Simulation summary

1. low-cristobalite SiO₂(101) (single-silanol coverage: 4.9 nm⁻²), band of the O-C stretch of CH3 bonded to O (mixed with the bend of OH bonded to Hf and Si; the lower in wavenumber of 2 such; one mode per cell) at the reacting site after the step O-Hf(OMe)3* + H2S → O-Hf(OMe)2(SH)* + MeOH (earlier: Hf(OMe)4 monomer binds at O-H and loses OMe as MeOH), 1.6 nm² per periodic cell: r2SCAN+rVV10 (remark: such values missed their lab check in r2SCAN+rVV10; the product may have lower forms) harmonic wavenumber 1101 cm⁻¹
2. Ru(0001), with a quarter layer of O in hcp hollows (2×2), band of the symmetric C-H stretch of CH3 bonded to Pt (2 modes per cell) at the reacting site after the step Pt(MeCp)Me3 → Pt(MeCp)Me2* + Me*, 1.0 nm² cell: rev-vdW-DF2 (remark: such values missed their lab check in r2SCAN+rVV10; the product may have lower forms) harmonic freq. (intensity-weighted avg.) 2927 cm⁻¹
3. β-Si₃N₄(0001) surface terminated with 6.0 NH₂ and 6.0 NH per nm², band of the twist of NH2 bonded to Hf and Si (the highest in wavenumber of 3 such; one mode per cell) at the reacting site after the step N-H* + HfBr4 → N-HfBr3* + HBr, 1.5 nm² per periodic cell: r2SCAN+rVV10 (remark: such values missed their lab check in r2SCAN+rVV10; the product may have lower forms) harmonic wavenumber 951 cm⁻¹
4. bare GaN(10-10), band of the symmetric Ga-N stretch of N bonded to three Ga and Hf (mixed with the skeletal bend at Ga bonded to four N; 2 modes per cell) at the reacting site after the step Hf(NMe2)4 → Hf(NMe2)3* + NMe2*, 1.0 nm² cell: PBEsol (remark: the product may have lower forms) harmonic freq. (intensity-weighted avg.) 429 cm⁻¹
5. AlN(10-10), with one OH on each top Al and one H on each top N, band of the N-H stretch of weakly hydrogen-bonded NH bonded to three Al (one mode per cell) at the reacting site before the step O-H* + HfCl4 → O-HfCl3* + HCl, 0.9 nm² cell: rev-vdW-DF2 harmonic wavenumber 3218 cm⁻¹
6. pristine W(110) slab, band of the skeletal bend at C bonded to O and three W (mixed with the W-C stretch of C bonded to O and three W; skeletal bend at W bonded to C, O and 10 W; one mode per cell) at the reacting site after the step Ru(dmbd)(CO)3 → Ru(dmbd)(CO)2* + CO* (dmbd = 2,3-dimethylbutadiene), 1.1 nm² per periodic cell: PBEsol (remark: such values missed their lab check in r2SCAN+rVV10; the product may have lower forms) harmonic wavenumber 322 cm⁻¹
7. bare Mo(110), band of the bend of CH bonded to two C and Mo (the 3rd highest in wavenumber of 3 such; 2 modes per cell) at the reacting site after the step C5H5* → C5H4* + H* (earlier: Cp is adsorbed alone), 1.1 nm² cell: rev-vdW-DF2 (remark: such values missed their lab check in r2SCAN+rVV10; the product may have lower forms) harmonic freq. (intensity-weighted avg.) 778 cm⁻¹
8. amorphous HfO₂ with 6.7 OH/nm², band of the bend of OH bonded to Hf (mixed with the Hf-O stretch of OH bonded to Hf; bend of OH bonded to two Hf; one mode per cell) at the reacting site before the step O-H* + SiMe3(NMe2) → O-SiMe3* + HNMe2, 1.2 nm² per periodic cell: r2SCAN+rVV10 (remark: such values missed their lab check in r2SCAN+rVV10; one small patch, and a learned potential made the glass; less sure, as it couples to atoms that were held) harmonic wavenumber 546 cm⁻¹
9. amorphous InGaZnO₄ with 6.9 OH/nm², band of the skeletal bend at C bonded to three C and N (mixed with the rock of CH3 bonded to C; the highest in wavenumber of 3 such; one mode per cell) at the reacting site before the step O-SiH2(NHtBu)* + H2O → O-SiH2(OH)* + tBuNH2 (earlier: SiH2(NHtBu)2 binds at O-H and loses NHtBu as tBuNH2), 1.2 nm² per periodic cell: rev-vdW-DF2 (remark: such values missed their lab check in r2SCAN+rVV10; one small patch, and a learned potential made the glass) harmonic wavenumber 446 cm⁻¹
10. 4H-carborundum (space group P6₃mc), Cl_C–P_Si, 4H polytype, charge 0, Cs symmetry, local vibrational mode: the 3rd highest of 3, mostly of atoms other than the defect's P, in a phonon gap: HSE06 at r2SCAN's lattice (remark: its lab check passed, but had no case like this) harmonic wavenumber 675 cm⁻¹
11. otherwise H-covered Si(001)-2×1, band of the Ge-B stretch of BH2 bonded to Ge and Si (mixed with the wag of BH2 bonded to Ge and Si; bend of SiH bonded to B and two Si; the higher in wavenumber of 2 such; one mode per cell) at the reacting site after the step BH3(g) → BH2* + H* (at the two atoms of one dimer (bare Si and bare Ge)), 2.4 nm² cell: rev-vdW-DF2 (remark: other bonds also changed, which the equation doesn't show; the product may have lower forms) harmonic wavenumber 587 cm⁻¹
12. zincblende ZnS(110) surface with one H₂S adsorbed per surface Zn atom and 1/3 of the molecules dissociated to SH + H, band of the torsion of SH bonded to Zn (mixed with the torsion of SH2 bonded to Zn; one mode per cell) at the reacting site before the step S-H* + HfCl4 → S-HfCl3* + HCl, 1.2 nm² per periodic cell: PBEsol (remark: less sure, as it couples to atoms that were held) harmonic wavenumber 461 cm⁻¹
13. hydroxylated α-Al₂O₃(0001) (15.3 bridging OH/nm²), band of the bend of CH bonded to two C and Ru (the 6th highest in wavenumber of 7 such; one mode per cell) at the reacting site after the step Ru(chd)(CO)3 → Ru(chd)(CO)2* + CO (chd = 1,3-cyclohexadiene), 1.4 nm² per periodic cell: r2SCAN+rVV10 (remark: such values missed their lab check in r2SCAN+rVV10; the product may have lower forms) harmonic wavenumber 920 cm⁻¹
14. sphalerite zinc monoselenide, Cl_Se–Hᵢ, charge 0, C2v symmetry, local vibrational mode: the highest of 4, an asymmetric Zn-H-Zn stretch: r2SCAN (remark: rough, as the stretch pulls hard on its neighbours) harmonic wavenumber 1622 cm⁻¹, harmonic wavenumber for a supercell of 64 lattice sites with single-k-point sampling 1623 cm⁻¹, harmonic vibrational frequency of the deuterated defect (H → D) 1151 cm⁻¹
15. A-lanthanum sesquioxide, Si_La–Hᵢ, charge -2, C1 symmetry, local vibrational mode: the 2nd highest of 5: PBEsol at r2SCAN's lattice (remark: the structure may be metastable in r2SCAN) harmonic wavenumber 865 cm⁻¹
16. diamond-cubic germanium (space group Fd-3m), Si_Ge–Si_Ge, at the measured lattice, charge 0, D3d symmetry, local vibrational mode: the highest of 3, shared by the defect's Si and Si: RPBE harmonic wavenumber for a supercell of 64 lattice sites with single-k-point sampling 456 cm⁻¹